First-principles data

crystal, space group, case, measured, method, elastic Debye temperature [K]
wurtzite BN, -, -, Debye temperature 1460 K (w-BN (wurtzite)), DFT (PBEsol), 1903
L12 PtFe3, Pm-3m, -, -, DFT (PBEsol), 320.5
orthorhombic CdCoO2, Cmmm, -, -, MACE-MPA-0 (machine-learned potential), 399.9
orthorhombic ordered CdSe0.25Te0.75, Pmm2, -, -, DFT-LDA, 170.5
orthorhombic In2Al3AsSb4, Imm2, -, -, MACE-MPA-0 (machine-learned potential), 231.1
rock-salt NaBr, Fm-3m, -, "Debye temperature 225 K (rocksalt, calorimetric, low-temperature limit)", revPBE, 195.9
orthorhombic Ga2InN3, Immm, -, -, DFT (PBEsol), 593.2
orthorhombic HgMg3S2Se2, Cmm2, -, -, AM05, 217.0
MnNi2, P-3m1, -, -, DFT-LDA, 553.2
cubic GeS, Fm-3m, -, -, rVV10, 395.8
rhombohedral ordered Ga0.5Al0.5P, R3m, on the lattice of GaAlAs2, -, r2SCAN meta-GGA, 472.6
In3AlN4, Pm, -, -, SevenNet-l3i5 (machine-learned potential), 430.1
In2GaAlO6, P-6m2, -, -, DFT (PBEsol), 543.2
CsCl-type TaW, -, -, -, EAM (force field), 311.1
trigonal ordered AlP0.5As0.5, P3m1, -, -, DFT (PBEsol), 434.8
SiSn, Pmma, -, -, GFN1-xTB (tight binding), 251.5